Task: estimate the HSE06 hybrid DFT result for ZnHgSeTe (P3m1, #156) (remark: doubtful: the gap is so narrow that the bands may be inverted).
Answer: harmonic average of the effective mass of holes over crystal directions 0.109 mₑ

Task: estimate the DFT (PBEsol) result for AgPt2Zn2Ga2 (R-3m).
Answer: bulk modulus K 140 GPa